DFT results

In experiments on unstrained ZrSiO4 (amorphous), the band gap is 6.0 eV. HSE06 gives ZrSiO₄ in No. 88 (lattice parameters set to ZrGeO₄ values) a calculated E_g of 5.8 eV.